First-principles data

We ran ωB97X-D3(BJ) on gaseous SbCl3(py)⁻ (doublet, in loosely held pieces, anion of: trichloro(pyridine)antimony) and found that its Hirshfeld charge on the Sb atom is 0.24 e, its least positive Hirshfeld charge on one Cl atom is -0.44 e, its most positive Hirshfeld charge on one Cl atom is -0.24 e, its Hirshfeld spin population on the Sb atom is 0.79 and its Hirshfeld spin population on each Cl atom is 0.06.
When gaseous SbCl2(NHtBu)⁺ (doublet, cation of: (tert-butylamido)dichloroantimony) is calculated with ωB97X-D3(BJ) (remark: the ion is at best metastable), the Hirshfeld charge on the Sb atom is 0.64 e, the Hirshfeld charge on each Cl atom is -0.08 e, the Hirshfeld charge on the tert-butylamido ligand is 0.52 e, the Hirshfeld spin population on the Sb atom is 0.02, the lowest Hirshfeld spin population on one Cl atom is 0.00 and the highest Hirshfeld spin population on one Cl atom is 0.04.